Cs2RbAs7 (space group P1), start: r²SCAN
functional: GW (G0W0@r2SCAN)
calculated band gap: 2.2 eV

Ce2Co2In (space group P4/mbm)
functional: r2SCAN meta-GGA
bulk modulus: 70 GPa